First-principles data

binary-encounter-Bethe (BEB) theory on Hartree-Fock orbitals with an ωB97M-V threshold gives gaseous TiF2(OH) (name: difluoro(hydroxo)titanium) (remark: not checked against measurements; Hartree-Fock's electronic state may differ from DFT's) a total electron-impact ionization cross section at 70 eV of 6.18 Å², a total electron-impact ionization cross section at 100 eV of 6.61 Å², a total electron-impact ionization cross section at 200 eV of 6.05 Å², a total electron-impact ionization cross section at 500 eV of 3.99 Å² and a total electron-impact ionization cross section at 1000 eV of 2.54 Å².

binary-encounter-Bethe (BEB) theory on Hartree-Fock orbitals with an ωB97M-V threshold predicts that gaseous Ir(OMe)2 (name: dimethoxoiridium) (remark: not checked against measurements; Hartree-Fock's electronic state may differ from DFT's; a ground state's spin is unsure) has a total electron-impact ionization cross section at 70 eV of 13.8 Å², a total electron-impact ionization cross section at 100 eV of 13.8 Å², a total electron-impact ionization cross section at 200 eV of 11.4 Å², a total electron-impact ionization cross section at 500 eV of 6.95 Å² and a total electron-impact ionization cross section at 1000 eV of 4.28 Å².

binary-encounter-Bethe (BEB) theory on Hartree-Fock orbitals with an ωB97M-V threshold gives gaseous Co(OH)2 (name: dihydroxocobalt) (remark: not checked against measurements; Hartree-Fock's electronic state may differ from DFT's) a total electron-impact ionization cross section at 70 eV of 6.38 Å², a total electron-impact ionization cross section at 100 eV of 6.65 Å², a total electron-impact ionization cross section at 200 eV of 5.98 Å², a total electron-impact ionization cross section at 500 eV of 3.97 Å² and a total electron-impact ionization cross section at 1000 eV of 2.55 Å².

binary-encounter-Bethe (BEB) theory on Hartree-Fock orbitals with an ωB97M-V threshold predicts that gaseous LaOBr (name: bromooxolanthanum) (remark: not checked against measurements; Hartree-Fock's electronic state may differ from DFT's) has a total electron-impact ionization cross section at 70 eV of 11.5 Å², a total electron-impact ionization cross section at 100 eV of 11.0 Å², a total electron-impact ionization cross section at 200 eV of 8.55 Å², a total electron-impact ionization cross section at 500 eV of 4.94 Å² and a total electron-impact ionization cross section at 1000 eV of 2.97 Å².

binary-encounter-Bethe (BEB) theory on Hartree-Fock orbitals with an ωB97M-V threshold predicts that gaseous AlH2(iBu) (name: dihydrido(isobutyl)aluminium) (remark: not checked against measurements) has a total electron-impact ionization cross section at 70 eV of 14.7 Å², a total electron-impact ionization cross section at 100 eV of 14.0 Å², a total electron-impact ionization cross section at 200 eV of 10.8 Å², a total electron-impact ionization cross section at 500 eV of 6.21 Å² and a total electron-impact ionization cross section at 1000 eV of 3.73 Å².

binary-encounter-Bethe (BEB) theory on Hartree-Fock orbitals with an ωB97M-V threshold gives gaseous PbI4 (name: lead tetraiodide) (remark: not checked against measurements; too low, as an outer core shell is left out) a total electron-impact ionization cross section at 70 eV of 24.9 Å², a total electron-impact ionization cross section at 100 eV of 22.4 Å², a total electron-impact ionization cross section at 200 eV of 16.0 Å², a total electron-impact ionization cross section at 500 eV of 8.64 Å² and a total electron-impact ionization cross section at 1000 eV of 5.06 Å².

binary-encounter-Bethe (BEB) theory on Hartree-Fock orbitals with an ωB97M-V threshold gives gaseous InMe3(NMe3) (name: trimethyl(trimethylamine)indium) (remark: not checked against measurements) a total electron-impact ionization cross section at 70 eV of 23.8 Å², a total electron-impact ionization cross section at 100 eV of 23.3 Å², a total electron-impact ionization cross section at 200 eV of 18.6 Å², a total electron-impact ionization cross section at 500 eV of 11.1 Å² and a total electron-impact ionization cross section at 1000 eV of 6.74 Å².

binary-encounter-Bethe (BEB) theory on Hartree-Fock orbitals with an ωB97M-V threshold predicts that gaseous InF(NH2)2 (name: diamidofluoroindium) (remark: not checked against measurements) has a total electron-impact ionization cross section at 70 eV of 9.31 Å², a total electron-impact ionization cross section at 100 eV of 9.53 Å², a total electron-impact ionization cross section at 200 eV of 8.23 Å², a total electron-impact ionization cross section at 500 eV of 5.23 Å² and a total electron-impact ionization cross section at 1000 eV of 3.28 Å².

binary-encounter-Bethe (BEB) theory on Hartree-Fock orbitals with an ωB97M-V threshold predicts that gaseous Si(vinyl)Cl2 (name: dichloro(vinyl)silicon) (remark: not checked against measurements) has a total electron-impact ionization cross section at 70 eV of 13.7 Å², a total electron-impact ionization cross section at 100 eV of 13.1 Å², a total electron-impact ionization cross section at 200 eV of 10.1 Å², a total electron-impact ionization cross section at 500 eV of 5.79 Å² and a total electron-impact ionization cross section at 1000 eV of 3.47 Å².

binary-encounter-Bethe (BEB) theory on Hartree-Fock orbitals with an ωB97M-V threshold predicts that gaseous ReH2 (name: rhenium dihydride) (remark: not checked against measurements; Hartree-Fock's electronic state may differ from DFT's; a ground state's spin is unsure) has a total electron-impact ionization cross section at 70 eV of 6.41 Å², a total electron-impact ionization cross section at 100 eV of 6.07 Å², a total electron-impact ionization cross section at 200 eV of 4.71 Å², a total electron-impact ionization cross section at 500 eV of 2.73 Å² and a total electron-impact ionization cross section at 1000 eV of 1.65 Å².

binary-encounter-Bethe (BEB) theory on Hartree-Fock orbitals with an ωB97M-V threshold predicts that gaseous HfCl2(NH2)2 (name: diamidodichlorohafnium) (remark: not checked against measurements; Hartree-Fock's electronic state may differ from DFT's) has a total electron-impact ionization cross section at 70 eV of 14.9 Å², a total electron-impact ionization cross section at 100 eV of 14.5 Å², a total electron-impact ionization cross section at 200 eV of 11.5 Å², a total electron-impact ionization cross section at 500 eV of 6.75 Å² and a total electron-impact ionization cross section at 1000 eV of 4.09 Å².

binary-encounter-Bethe (BEB) theory on Hartree-Fock orbitals with an ωB97M-V threshold predicts that gaseous CH2C≡CH (name: propargyl radical) (remark: not checked against measurements) has a total electron-impact ionization cross section at 70 eV of 6.64 Å², a total electron-impact ionization cross section at 100 eV of 6.43 Å², a total electron-impact ionization cross section at 200 eV of 5.06 Å², a total electron-impact ionization cross section at 500 eV of 2.95 Å² and a total electron-impact ionization cross section at 1000 eV of 1.78 Å².